According to r2SCAN+rVV10, Mn$_{2}$PS$_{6}$ (space group P$\bar{3}$1m) has a magnetic moment per atom of 0.00 μ_B/atom.